Crystal & Symmetry & Case & expt. & Functional & Remark & Result \\
\hline
orthorhombic ordered GaP₀.₇₅Sb₀.₂₅ & Amm2, orthorhombic & Te at the Sb position, 1/4 substitution & - & r²SCAN & - & a-axis lattice constant 3.978 Å; b 7.993 Å; c-axis lattice parameter 11.30 Å; avg. dopant–NN distance (4 neighbors) 2.657 Å; relative variation of the volume per atom 0.829 % \\
trigonal Sr₂CaO₃ (101̄0) surface & P3̄m1, trigonal & 6.1 Å thick film & - & GGA-PBEsol & - & ionization potential (IP) 3.3 eV \\
triclinic RhSnS & P1̄, triclinic & Se at the S position, 1/12 substitution & - & HSE12s & - & theoretical largest gap near EF 0.393 eV; theoretical energy gap between occupied and unoccupied states 0.393 eV \\
kotulskite (PdTe) & P6₃/mmc, hexagonal & (112̄0)-oriented surface, 12.5 Å thick film & - & LDA & - & density of states N(E) averaged over approximately EF ± 0.2 eV 0.483 states/eV per atom \\
monoclinic SiO₂ & P2₁, monoclinic & Pd at the Si position (site 2 of 2), 1/16 substitution & undoped SiO2 (amorphous, fused silica): band gap 9.0 eV (298 K) & HSE & - & theoretical largest gap near EF 2.335 eV; theoretical energy gap between occupied and unoccupied states 1.948 eV; M_tot per cell 2 μ_B; largest single-site spin moment (m_max) 0.826 μ_B \\
WMo7 & P4/mmm & neutral Mo vacancy (site 1 of 4), 32-atom cell & - & r²SCAN+SOC & doubtful & density of states N(E) averaged over approximately EF ± 0.4 eV 0.561 states/eV per atom \\
triclinic Hg₂Zn₄S₃Se₃ & P1, triclinic & neutral interstitial S, 24 atoms/cell & - & r²SCAN & - & maximum atomic displacement in the host lattice 0.967 Å \\
tetragonal NpSbSe & P4/nmm, tetragonal & neutral N interstitial defect, 24-atom supercell, referenced to the pure elements & - & LDA & doubtful: it includes the strain energy of another functional's geometry & formation energy E_f 0.3 eV \\
monoclinic TaNbMoWSe₈ & Pm, monoclinic & - & - & BEEF-vdW & doubtful: it includes the strain energy of another functional's geometry & formation enthalpy -0.7 eV/atom \\
orthorhombic Au₁₂AgIn₃ & Amm2, orthorhombic & neutral In-on-Au antisite defect (site 2 of 6), 32 atoms/cell & - & WC & - & density of states N(E) averaged over approximately EF ± 0.4 eV 0.299 states/eV per atom \\
orthorhombic ZrNiInSe₃ & Cmcm, orthorhombic & Co at the Ni position, 1/6 substitution & - & HSE & doubtful: the run may have ended in a false, metastable or unconverged electronic or spin state & M_tot per cell 7 μ_B \\
hexagonal LaIrAl (101̄0) surface & P6̄2m, hexagonal & 12.2 Å thick film & - & PET-OMat-S (machine-learned potential) & - & E_surf 1.0 J/m² \\
tetragonal MgPt₅Pd₂ & I4/mmm, tetragonal & - & - & SevenNet-0 (machine-learned potential) & - & volume 16 Å^3/atom \\
orthorhombic Ti₅Pt₃ & Cmmm, orthorhombic & Co at the Pt position (next to 4 Pt and 8 Ti), 1/12 substitution & - & r²SCAN & - & substitution energy 1.6 eV \\
cubic CoRh₂S₄ & Fd3̄m, cubic & - & - & PBEsol+DMFT & - & theoretical band gap 0.0 eV \\
trigonal Ta₃Si₅C₈ & P3m1, trigonal & Ge at the C position (site 3 of 8), x_Ge = 12.5% & - & r²SCAN & - & density of states N(E) averaged over approximately EF ± 0.4 eV 0.296 states/eV per atom \\
Mg4Ag5Zn & P4/mmm & (110) surface, 6.9 Å film & - & r²SCAN+SOC & - & theoretical band gap 0.0 eV \\
rhombohedral Sr₂InGa₃O₈ & R3̄m, rhombohedral & - & - & GGA-PBEsol & - & bulk modulus K 138 GPa \\
monoclinic MgMnBi₂S₄Cl₂ & C2/m, monoclinic & - & - & HSE & not the ground state & a-axis lattice constant 12.61 Å; b 3.861 Å; c-axis lattice parameter 9.521 Å; density ρ 4.988 g/cm³; mean nearest-neighbour distance 2.560 Å; conventional-cell β 89.84 deg \\
FeSi-type CoSi & - & Ag at the Si position, x_Ag = 3.12% & - & r²SCAN & doubtful: the moment doesn't fit the electron count, so bands are partly filled on this k-mesh & M_tot per cell 3.976 μ_B; largest single-site spin moment (m_max) 0.721 μ_B \\
ZrPd₂In & - & thin film exposing the (110) face, slab thickness of about 7 Å & - & LDA & - & density of states N(E) averaged over approximately EF ± 0.2 eV 0.785 states/eV per atom \\
orthorhombic Cu₂CdSnS₂Se₂ & Fmm2, orthorhombic & Cl at the Se position, 1/8 substitution & - & BLYP & doubtful: it includes the strain energy of another functional's geometry & substitution energy 0.0 eV \\
tetragonal SrRuRhSi₂ (100) surface & I4̄m2, tetragonal & 6.2 Å thick film & - & LDA & - & work function Φ 3.7 eV \\
rhombohedral ordered Sn₀.₅Ge₀.₅ & R3m, rhombohedral & - & - & HSE & - & density of states N(E) averaged over approximately EF ± 0.4 eV 0.042 states/eV per atom \\